When a surface Al atom (bonded to 3 O, and to C of the adsorbate; 0.7 Å above the adsorbate-free surface's top heavy atom) beside reacted SiMe3(OH) (split into C2H7OSi (on Al and O) and CH3 (on Al)) on bare α-Al2O3 (0001) substrate (coverage 0.73 per nm²) is calculated with r2SCAN ΔSCF on r2SCAN+rVV10 geometries (remark: its lab check passed, but had no case like this; other products may be lower), the core-level Al 2p3/2 binding-energy shift (relative to the substrate's own line) is -0.69 eV, the initial-state part of the Al 2p3/2 shift (relative to the substrate's own line) is -0.95 eV and the final-state (screening) part of the Al 2p3/2 shift (relative to the substrate's own line) is 0.26 eV.